Simulation summary

1. Mg5ZnN4 [Pmmn], Si_N center (6-fold site), 1 in 16: DFT-r2SCAN unit-cell parameter a 6.890 Å, b lattice parameter 7.061 Å, unit-cell parameter c 5.215 Å, avg. dopant–NN distance (6 neighbors) 2.524 Å, atomic volume change ΔΩ/Ω_0 4.478 %